Simulation summary

Q: What does r2SCAN meta-GGA give for Cu3 Ga1 N1 [Pm3̄m] (under an applied pressure of 10 GPa)?
A: The mean atomic volume is 11.5 Å³/atom.

Q: What does RPBE give for TiCo [Pm-3m] (at 12 GPa) (remark: doubtful)?
A: The magnetic moment per atom is 0.41 Bohr magnetons per atom.

Q: What does HSE06@PBE give for a nanosheet of ordered GeS₀.₅Se₀.₅ (uniaxial strain of +0.5% in the sheet plane, transverse to the shortest primitive vector)?
A: The EA is 3.03 eV.

Task: estimate the DFT-LDA result for ordered AlP₀.₅Sb₀.₅ [P3m1] (remark: without LO-TO splitting).
Answer: ω_max(Γ) 417 1/cm

Q: What does SevenNet-0 (machine-learned potential) give for Nb1 O1 Te1 [Cmmm]?
A: The mean atomic volume is 18.8 Å³/atom.

Task: estimate the BLYP result for ordered CuIn₀.₅Ga₀.₅O₂ [Pnnm] (+1% (100) biaxial strain).
Answer: mean atomic volume 13.7 Å³/atom

Q: What does DFT (PBE) give for As7 La2 Ni12 [P6̄]?
A: The a-axis length is 9.418 angstrom and the length of lattice vector c is 3.934 angstrom.

Task: estimate the DFT (PBE) result for Dy9 Fe2 P4 [P4/mbm].
Answer: a-axis length 12.88 angstrom and length of lattice vector c 3.976 angstrom